Crystal	Case	Theory	Remark	Result
O vacancy decorated with NH near the interface of amorphous HfO2 on amorphous InGaZn4O7	0.6 angstroms inside the InGaZn4O7 (amorphous) from interface 1	TASK	one site in one model; one charge is only metastable; the glass itself may hold the carrier; the same calculation in HSE06 missed its lab check	+1/0 trap level above the valence band edge of amorphous InGaZn4O7 -0.32 eV
oxygen vacancy with 2 incorporated hydrogen atoms near the interface of amorphous Al2O3 on amorphous InGaZn4O7	1.9 angstroms inside the Al2O3 (amorphous) from interface 1	DFT-HSE06	one site in one model; the passivant doesn't stay bonded at the defect; its depth differs with its charge; this method missed its lab check	+4/+2 trap level above the valence band edge of amorphous InGaZn4O7 2.39 eV